{"formula": "strontium calcium cadmium oxide (SrCa2CdO4)", "sg": "R-3m, No. 166", "xc": "r2SCAN", "theoretical density [g/cm^3]": 4.98, "energy relative to the most stable decomposition products [meV/atom]": 25, "atomization energy per atom [eV atom⁻¹]": 4.95}
{"formula": "potassium manganese phosphate", "sg": "P-1, No. 2", "xc": "r²SCAN+U", "theoretical density [g/cm^3]": 2.99, "energy relative to the most stable decomposition products [meV/atom]": -29, "measured": "KMnPO4 (phase not stated): density = 3.2 g/cm³ (single crystal, 293 K)"}